First-principles data

When the band of the bend of OH bonded to Al and Hf (one mode per cell) at the reacting site after the step Hf-O-H* + AlMe3 → Hf-O-AlMe2* + CH4 (earlier: HfCl4 binds at O-H and loses Cl as HCl, then H2O replaces the grafted group's Cl with OH, releasing HCl (three times)) on (101) surface of α-cristobalite SiO₂ with 4.9 Q³ silanols/nm² (1.6 nm² cell) is calculated with DFT (PBEsol) (remark: not checked against measurements; the product may have lower forms; rough, from few k-points), the in-plane infrared intensity I_x + I_y per cell is 230 km/mol.